Calculated properties

Sr2HfZrO6 (C2/m) was studied in r2SCAN, where its theoretical density equals 6.51 g/cc, its energy above the convex hull of competing phases equals 4 meV per atom and its E_coh per atom equals 6.89 eV per atom.
CrO(OH) (chromium oxyhydroxide) (Pna2_1) was studied in r²SCAN+U, where its theoretical density equals 4.50 g/cc and its energy above the convex hull of competing phases equals 11 meV per atom. Experiment gives CrO(OH) (bracewellite, Pnma) a density of 4.47 g/cm³ (single crystal).